Q: What does DFT-HSE06 give for a neutral In-on-Ga antisite (site 1 of 3) in ScIn2Ga3N6 [Cm] (36-atom cell)?
A: The calculated largest E_g near the Fermi energy is 2.152 eV and the calculated E_gap (HOMO-LUMO) is 2.152 eV.

Q: What does vdW-DF3-opt1 give for SnPt2STe4Se [Cm]?
A: The D(E) averaged from about 0.4 eV below to about 0.4 eV above E_F is 0.335 states/eV per atom.

Q: What does OFR2 give for Rb3Ag3As2 [R-3m, No. 166]?
A: The average volume per atom is 29.1 Å³ per atom.

Q: What does DFT-PBEsol give for a H atom occupying an O lattice site (site 1 of 2) in silica (SiO2) [Ibam, No. 72] (1 out of 36)?
A: The total spin moment m_s of the cell is 1 μB and the largest local magnetic moment (spin contribution) is 0.127 μB.